Bi<sub>3</sub>RuSc<sub>2</sub>O<sub>9</sub> (space group #164), keeping the Bi<sub>3</sub>RuFe<sub>2</sub>O<sub>9</sub> lattice by HSE06 => calculated band gap 0.00 eV
rutile niobium dioxide (space group #136) by r²SCAN => bulk modulus 259 GPa [observed: NbO2 (tetragonal, I41/a): bulk modulus = 234.55 GPa (298 K, isothermal, Hill average from single-crystal constants, ultrasonic pulse)]
MnCo<sub>7</sub> (space group #187) by GGA-PBEsol (remark: doubtful) => bulk modulus 227 GPa
Sn<sub>3</sub>GeTe<sub>4</sub> (space group #13), ε = +3% along [001], all other strain components zero by mBJ => median energy of the optical transitions 1.730 eV